Calculated properties

With r2SCAN, we obtain for Sr2ScAgTe4 (P2/m) a ΘD (elastic) of 203.8 K.